crystal  space group  case  functional  remark  result
reaction Rh(C2H4)(Cp)* → Rh(C2H4)* + (Cp)* on Rh(100)  -  -  harmonic transition-state theory on optB88-vdW//rev-vdW-DF2  the same calculation in rev-vdW-DF2 missed its lab check on barriers; a bond is so stretched that an adsorbate may be little more than its pieces; a pose with a barely broken bond is lower; the barrier may be far too high, as the path may not begin at the reactant's lowest pose  log₁₀ of the forward rate constant k$_f$ (s⁻¹) at 200 °C 5.7; log₁₀ of the forward rate constant k$_f$ (s⁻¹) at 300 °C 7.1; log₁₀ of the forward rate constant k$_f$ (s⁻¹) at 400 °C 8.1
otherwise hydrogen-covered silicon (001)-(2×1) surface  -  reaction GeH3* + H* → GeH2* + H2(g) (elimination from an adsorbed fragment; the group's H leaves with the other site's H) at the two atoms of one dimer (Ge-GeH3 and Ge-H), surface cell area 2.36 nm²  HSE06-D3(BJ)//r2SCAN+rVV10 with a ωB97M-V cluster correction  not checked against measurements; the path ends above the lowest product, and the step's own rise may be far lower; the path's product lies well above the lowest  overall barrier height, largest energy difference between any state and a later, higher one, counting desorption 2.41 eV
AlN  -  C$_{N}$-Ca$_{Al}$ complex, charge -1, spin 1/2, about C3v symmetry, nucleus: Al with 4 N at 1.87 to 1.89 Å, 4.16 Å from the atom with the most spin, mean of 6 alike  DD-PBE0 on HSE06 geometries  the sign means little, as η is near 1  ²⁷Al C$_Q$ 1.45 MHz
gaseous ZrCl2I  -  name: dichloroiodozirconium  binary-encounter-Bethe (BEB) theory on G0W0 levels//ωB97X-D3(BJ)  not checked against measurements  σ$_{max}$ (total electron-impact ionization) 16.8 Å²; incident electron energy at maximum ionization cross section 62 eV
clean Mo(110)  -  band of the antisymmetric deformation of CH3 bonded to N (2 modes per cell) at the reacting site after the step NMe2* → MeN=CH2* + H* (earlier: NMe2 is adsorbed alone), 1.1 nm² supercell  rev-vdW-DF2  such values missed their lab check in r2SCAN+rVV10; the product may have lower forms  intensity-weighted average harmonic wavenumber 1422 1/cm
TiSi$_2$  Cmcm  V_Ti–I complex  r2SCAN+rVV10 on rescaled r2SCAN geometries  not checked against measurements; the lowest interstitial has a host atom off its site, which may take a high barrier to reach; the small cell strains the interstitial, raising its energy  log10 of the vacancy-to-host-atom ratio at which half of the iodine is trapped at 100 °C -44.6; log10 of the vacancy-to-host-atom ratio at which half of the iodine is trapped at 400 °C -24.9; log10 of the vacancy-to-host-atom ratio at which half of the iodine is trapped at 800 °C -15.8
MoSi2  I4/mmm  F trapped at a vacancy of Mo, F next to 1 Si, including the vacancy's formation, F taken from F2 gas, removed Mo referred to the pure element  RPBE on rescaled r2SCAN geometries  not checked against measurements; vacancy energies converge slowly with the cell's size in this crystal  E$_{sol}$ (no ZPE) 2.26 eV; energy of solution corrected for zero-point vibrations using r2SCAN frequencies 2.30 eV
MgO  -  Li$_{Mg}$-N$_{O}$ complex, charge +3, spin 1/2, about Cs symmetry, nucleus: Mg with 6 O at 1.97 to 2.15 Å and 1 N at 2.46 Å, 2.46 Å from the atom with the most spin  r2SCAN on HSE06 geometries  -  ²⁵Mg NQCC 2.94 MHz; Voronoi spin population of the atom 0.004 electrons
one C atom on free-standing monolayer 1H-WS$_2$ with a double S vacancy spanning both faces at minimum separation  -  -  HSE06-D3(BJ) on r2SCAN+rVV10 geometries  barely checked against measurements  E$_{ads}$ at the preferred site (vs. isolated atom, > 0 if bound) 8.32 eV; lowest-energy-site energy relative to adsorption on the pristine layer -6.60 eV
V_S–2H complex near the a-HfO$_2$/monolayer WS$_2$ interface  -  at a depth of 1.5 Å in single-layer WS$_2$ from interface 1  HISS  one site in one model; shallow levels aren't counted; the passivant doesn't stay bonded at the defect; its depth differs with its charge  ground-state charge for an electron chemical potential at the VBM of monolayer WS$_2$ 2 e; stable defect charge at E$_C$ − E$_F$ = 0 in 1L WS$_2$ 0.00 e
clean Ta(110)  -  ordered monolayer of the carboxylic acid C12H25NO2 (R-COOH → RCOO* + ½ H2, R = 11-aminoundecyl), molecules packed at 3.72 per nm², 2 to a cell  r2SCAN+rVV10 on rev-vdW-DF2 geometries  not checked against measurements; a carboxylate has bent over, and binds through its carbon too  energy change per molecule on reaction of the gas with the uncoated surface (negative if energy is released) -4.85 eV
Al(C$_2$H$_5$)$_3$* → Al(C$_2$H$_5$)$_2$* + C$_2$H$_5$* on Br-precovered, Al-terminated Al$_3$Ti(110) (7.1 Br/nm²)  -  1.4 nm² surface supercell  harmonic transition-state theory on r2SCAN+rVV10//rev-vdW-DF2  the same calculation in rev-vdW-DF2 missed its lab check on clean surfaces' barriers; the surface itself rearranges; the layer has a lower arrangement that the search missed; the search may have missed a lower arrangement of the layer; may include a further rebuilding of the surface; only an estimate, as no saddle converged; may be too fast, as any rise to the separated fragments isn't counted  log₁₀ of the forward rate constant k$_f$ (s⁻¹) at 200 °C -3.8; log₁₀ of the forward rate constant k$_f$ (s⁻¹) at 300 °C -1.2; log₁₀ of the forward rate constant k$_f$ (s⁻¹) at 400 °C 0.6
ZnO  -  Ag$_{Zn}$-Li$_{Zn}$ complex, minimum-energy configuration at every charge state  DFT-HSE06  the pair may not be bound; not checked against measurements  lowest principal value of the defect elastic dipole, q = -2, Fermi energy at the valence-band maximum (expansion positive) 3.5 eV; intermediate principal double-force moment of the defect (elastic dipole, positive = expansive), charge -2, Fermi level at the top of the valence band 3.7 eV; P$_{max}$(q = -2, E$_F$ = E$_{VBM}$), largest eigenvalue of the elastic dipole tensor (positive = expansion) 4.5 eV
GaAs  -  Pd$_{Ga}$ defect, net magnetization 2 μB (q = +1), 3 μB (q = 0)  DD-r2SCAN  the spin is unsure; such values missed their lab check  emission linewidth at 0 K for electron capture by the +1 charge state 0.09 eV
α-cristobalite SiO2(101) with 4.9 single silanols per nm²  -  C atom (in C12H21O5Ti; bonded to 3 H and C; C-C 1.51 Å; one of 4 alike) of the adsorbed product of the step O-Ti(C5Me5)(OMe)2* + O3 → O-Ti(OMe)2(C5Me5O3)* (earlier: Ti(C5Me5)(OMe)3 binds at O-H and loses OMe as MeOH), coverage 0.61 per nm²  r2SCAN ΔSCF on r2SCAN+rVV10 geometries  its lab check passed, but had no case like this; the product may have lower forms  BE(C 1s) relative to E$_{vac}$ of the surface prior to adsorption (single-line experimental calibration) 290.24 eV
Ga_Hf near the a-HfO$_2$/a-InGaZnO$_4$ interface  -  1.7 Å from interface 2 in a-HfO$_2$, coordinated by 6 O  HISS  one site in one model; involves a charge at which the stack's own anions bond to each other; the same calculation in HSE06 missed its lab check  E$_t$ − E$_v$ (+1/-1), a-InGaZnO$_4$ 2.37 eV
sapphire (Al$_2$O$_3$)  -  Hf$_{Al}$-O$_{i}$ complex, charge +2, spin 1/2, about C1 symmetry, nucleus: O with 1 O at 1.35 Å, 1 Al at 1.78 Å and 1 Hf at 2.45 Å, part of the defect and with the most spin  DD-PBE0 on HSE06 geometries  -  isotropic ¹⁷O hyperfine constant A$_{iso}$ -52.7 MHz; ¹⁷O anisotropic HFCC A$_{aniso}$ (A∥ = A$_{iso}$ + 2A_aniso) -99.7 MHz; Voronoi spin population of the atom 0.534 electrons
4H-SiC  P63mc  P on C's site next to interstitial H, on the hexagonal site of C, net spin 0 μB at charge +2 and 1 μB at charge +1, in a metastable form at charge +2  DFT-HSE06  one charge is never the lowest (negative U); the pair isn't bound at some charges; one vibration describes it poorly; such values missed their lab check  Huang–Rhys factor for lattice relaxation after the charge-state change +1 → +2, evaluated in charge state +2 9.4; 1D effective phonon energy ħΩ, charge +2, +2/+1 CCD 185 meV; 1D effective phonon energy ħΩ, charge +1, +2/+1 CCD 78 meV
monoclinic HfO$_2$  -  W$_{Hf}$-V$_{Hf}$ complex, net magnetization 0 μB (q = -2), 1 μB (q = -3)  DFT-r2SCAN  such values missed their lab check  Franck–Condon shift d$_{FC}$ in charge state -2, from the geometry of charge state -3 0.90 eV; Huang–Rhys factor for lattice relaxation after the charge-state change -3 → -2, evaluated in charge state -2 19; 1D effective phonon energy ħΩ, charge -2, -2/-3 CCD 40 meV; Franck–Condon shift d$_{FC}$ in charge state -3, from the geometry of charge state -2 0.87 eV; Huang–Rhys factor for lattice relaxation after the charge-state change -2 → -3, evaluated in charge state -3 18; 1D effective phonon energy ħΩ, charge -3, -2/-3 CCD 39 meV
TaSi2  P6222  C40 structure, in tension along [0001], other stresses relaxed  DFT-r2SCAN  -  small-strain Young's modulus 442 GPa
the reaction 2 Ti(C6H6)2(g) + 1/2 Si2Cl6(g) → TiSi(s) + TiCl3(g) + 2 C6H6(g) + 6 C2H2(g)  -  -  ωB97M(2) with measured sublimation enthalpies and rev-vdW-DF2's formation energy of the solid  the same calculation in ωB97M-V missed its lab check  298 K reaction enthalpy 10.97 eV
NiSi$_2$  Fm$\bar{3}$m  Cr$_{Si}$ defect  DFT-r2SCAN  not checked against measurements  defect formation energy of dissolved Cr, chemical potentials fixed by bulk Cr and bulk Si -0.14 eV
a-HfO$_2$ on a-SiO$_2$  -  Si atom (bonded to 3 O at 1.67 to 1.71 Å; 2.2 Å from the defect's centre; 0.9 Å into the amorphous SiO2 from the interface) at an O vacancy with added 2 H (charge -2; 1.1 Å into the amorphous HfO2 from the interface) in a stack  r2SCAN ΔSCF on HSE06 geometries  atoms' shifts narrowly missed their lab check; one small model of the interface; the frozen core made Si's shifts 12% too large in test molecules  Si 2p core-level shift (CLS) referenced to the same atom in the defect-free cell -2.00 eV
amorphous GaZnO_x (Ga/Zn = 1/1)  -  O atom (bonded to 2 Ga and 1 Zn; 2.55 Å from the defect) at interstitial H (charge +1; as a hydroxyl; nearest metals Zn at 2.3 Å, Zn at 2.4 Å, Zn at 2.4 Å, Zn at 2.6 Å and Ga at 3.6 Å)  DFT-r2SCAN  such values missed their lab check; a learned potential made the glass  ¹⁷O quadrupole coupling constant (C_Q) 5.24 MHz; η (EFG) 0.82